| compound | case | method | remark | Fermi contact term for ⁶⁹Ga [MHz] | ⁶⁹Ga anisotropic hyperfine parameter b (A∥ = a + 2b) [MHz] |
|---|---|---|---|---|---|
| GaAs (gallium arsenide) | tungsten-for-gallium substitution, charge +1, spin 1, about Td symmetry, nucleus: Ga with 4 As at 2.45 to 2.49 Å, 4.04 Å from the atom with the most spin, mean of 12 alike | DD-PBE0 on HSE06 geometries | the isotropic part lacks core polarization | 57.6 | 3.15 |